Calculated properties

compound  space group  system  theory  remark  result
gaseous Bi(OtBu)3  -  -  PBE0-D3(BJ)  -  closest Bi-O separation between the central atom and its ligands 2.039 angstrom; longest Bi–O distance from central atom to ligand 2.075 angstrom; IAO charge on the central Bi 1.43 e; Bader charge of the central Bi atom 1.80 e
Pt(111) + 3.7 O/nm² (adsorbed on the bare surface)  -  reaction O(g) → O(surface), 0.80 nm² cell  RPBE//r²SCAN+rVV10  r2SCAN+rVV10 missed its lab check; r2SCAN+rVV10's magnetism here may be an artefact  cumulative average reaction energy up to this coverage, starting from zero -3.70 eV
CO adsorbed on TiN(111), with a full layer of O in the places of the next N, and H on one O in three  -  coverage 1.08 per nm², intact  r²SCAN+rVV10  an idealized termination  Bader charge on the adsorbate (net, positive for electron loss) 0.00 e; Φ(with adsorbate) − Φ(without adsorbate) 0.04 eV
a-In-Ga-O (cation ratio In:Ga = 1:1)  -  O atom (bonded to 1 In and 2 Ga; to 2 In and 2 Ga without the defect; 3.35 Å from the defect) at interstitial H (charge +1; as a hydroxyl; nearest metals In at 2.7 Å, In at 2.7 Å, Ga at 2.8 Å, In at 2.8 Å and In at 2.9 Å)  r²SCAN  not checked against measurements; a learned potential made the glass; includes a lasting rearrangement of the glass; without the cell's charged background, about 0.2 eV higher per unit of positive charge; with the core hole its sign may differ  ΔE$_B$(O 1s, initial state) with respect to the pristine-film O average -0.34 eV; initial-state O 1s core-level shift (CLS) from the same atom's binding energy in the pristine structure -0.20 eV
dissociation of adsorbed RhI into adsorbed Rh and I on Rh(111)  -  -  harmonic transition-state theory on r²SCAN+rVV10//rev-vdW-DF2  the same calculation in rev-vdW-DF2 missed its lab check on barriers; the slab's lower magnetic state isn't used  200 °C forward rate constant, log10(k/s⁻¹) 10.5; 300 °C forward rate constant, log10(k/s⁻¹) 10.8; 400 °C forward rate constant, log10(k/s⁻¹) 11.0; log10 of the reverse rate constant in s⁻¹ at 300 °C, per site at unit coverages 11.2
gaseous HONO  -  name: nitrous acid  ωB97M-V without VV10//ωB97X-D3(BJ)  -  dipole moment 1.52 D; mean static electronic polarizability ⟨α⟩ 3.02 Å3
added La atom in a-SiN:H (H content 20 at.%)  -  charge +3, Fermi level at mid-gap, mean over cells' lowest sites  r²SCAN  not checked against measurements; the glass is a bond-switching model; the guest binds to a flaw of the glass in some cells  dissolution energy relative to bulk La -0.37 eV; solution energy with a gas-phase La atom as reference -4.30 eV
SiO$_2$ in non-crystalline form  -  one HF molecule  transition-state theory on r²SCAN+rVV10  not checked against measurements; a learned potential made the glass; uncertain by an order of magnitude or more; a real film may be far more permeable; in some cells a lower path may be missing, or one of the path's saddles is unconfirmed, so the barrier may be too low  log10 P (P in mol m⁻¹ s⁻¹ Pa⁻¹, dilute gas, 200 °C, median of 5 cells) -15.2; log10 P (P in mol m⁻¹ s⁻¹ Pa⁻¹, dilute gas, 400 °C, median of 5 cells) -15.1; log10 P (P in mol m⁻¹ s⁻¹ Pa⁻¹, dilute gas, 900 °C, median of 5 cells) -14.9
reaction Al(N(CH3)2)(acac)* → Al(acac)* + N(CH3)2* on Al-terminated RuAl(100)  -  acac: acetylacetonate  harmonic transition-state theory on rev-vdW-DF2  this method missed its lab check on barriers  200 °C forward rate constant, log10(k/s⁻¹) 1.1; 300 °C forward rate constant, log10(k/s⁻¹) 3.3; 400 °C forward rate constant, log10(k/s⁻¹) 4.9; log10 of the reverse rate constant in s⁻¹ at 300 °C, per site at unit coverages 10.1
aqueous cleavage of the Al-O bond of [Al(OH)3-OSi(OH)3]⁻ (a cluster model of a silicate of Al) by HF with H3O⁺  -  3 further explicit waters, etchant at 1 mol/L, its parts already together, a path on which the metal first binds the new group  ωB97M-V/SMD//B3LYP-D4  this method missed its lab check; the metal has fewer neighbors than in many solids, so may react far more easily than its film; the metal may hold too few waters; ωB97M-V's barriers on metals are below measured ones; forms with a further bridge, which can be much lower, were left out  gas-phase electronic energy component of the Gibbs free energy of activation at 25 °C 26.7 kJ mol⁻¹; continuum solvation contribution to the Gibbs energy of activation at 25 °C 2.8 kJ mol⁻¹; ZPE part of the Gibbs barrier (25 °C) 3.7 kJ mol⁻¹; thermal enthalpy part of the Gibbs energy barrier at 25 °C -5.5 kJ mol⁻¹; entropy term (-TΔS) of the free energy barrier at 25 °C 12.8 kJ mol⁻¹
*BHBr$_2$ → *BBr$_2$ + *H over Mo(321)  -  -  rev-vdW-DF2  -  B-H bond length in the transition state (breaking bond) 1.89 angstrom; rigid-slab imaginary frequency at the first-order saddle point, given as a positive number 847 cm^-1; net Bader charge of the adsorbate at the transition state -1.00 e; ZPE correction to the forward barrier -0.11 eV
4H-SiC  P63mc  Si on C's site next to a vacancy of C, 4H polytype, charge +1, spin 1/2, on the quasi-cubic site of C and the quasi-cubic site of C, about C1 symmetry, nucleus: C with 4 Si at 1.86 to 1.90 Å, 3.78 Å from the atom with the most spin  DD-PBE0 on HSE06 geometries  -  ¹³C Fermi contact term a 19.4 MHz; ¹³C anisotropic hyperfine parameter b (A∥ = a + 2b) 5.14 MHz; Voronoi spin population of the atom 0.046 electrons
gaseous Al(MeCp)  -  name: (methylcyclopentadienyl)aluminium  ωB97M-V without VV10//ωB97X-D3(BJ)  -  dipole moment 1.18 D
MgSiO$_3$ in non-crystalline form  -  reaction Si-O + HF → Si-F + H-O of one molecule with one Si-O bond, at one 1.59 Å bond picked for a low transition state, with the attacked Si bonded to 4 O, and the leaving O to 1 Si and 2 Mg at angles of 90° and 135° to the bond, before the molecule comes  r²SCAN+rVV10  a learned potential made the glass  Bader charge on the attacked Si atom 3.21 e; net Bader charge on the departing O -1.63 e
hydroxylated monoclinic HfO$_2$($\bar{1}$11) surface (2.3 terminal OH/nm², 2.3 bridging OH/nm²)  -  Hf atom (in Cl2HHfO; bonded to O and 2 Cl, and to 3 O of the surface) of the adsorbed product of the step O-HfCl3* + H2O → O-HfCl2(OH)* + HCl (earlier: HfCl4 binds at O-H and loses Cl as HCl), coverage 0.76 per nm²  r²SCAN ΔSCF on r²SCAN+rVV10 geometries  its lab check passed, but had no case like this; its calibration, in a metal, may not carry over; the product may have lower forms; less sure for a transition metal in a compound  Hf 4f7/2 BE (vs. E$_{vac}$ of the adsorbate-free surface, one-point calibration to experiment) 21.86 eV
hexagonal lanthana  -  H$_{\mathrm{i}}$, in its lowest form at each charge  DD-r²SCAN  not checked against measurements  P$_{min}$ (q = +1, E$_F$ at VBM), lowest principal value of the elastic dipole tensor P$_{ij}$ (P > 0 for expansion) 1.9 eV; intermediate principal value of the force dipole tensor (elastic dipole, positive for dilation of the crystal) in the +1 charge state, E$_F$ at the valence band top 4.3 eV; largest elastic dipole eigenvalue at charge +1, Fermi energy at the valence-band maximum (positive if the lattice expands) 8.4 eV